Computed values

When the (100) TiAu4 surface (space group I4/m) (t_film = 6.5 Å) is calculated with DFT-LDA, the theoretical band gap is 0.00 eV.
When the (110) surface of Mg4ScZn5 (space group P4/mmm) (9.2 Å film) is calculated with GGA-PBEsol, the theoretical band gap is 0.00 eV.
When the (110) Y2ScAg surface (space group P4/mmm) (t_film = 4.9 Å) is calculated with HISS, the theoretical band gap is 0.00 eV.
We ran HSE06 hybrid DFT on a nanosheet of germanium monoxide (space group Pmn2_1) (4 monolayers) and found that its theoretical band gap is 2.00 eV.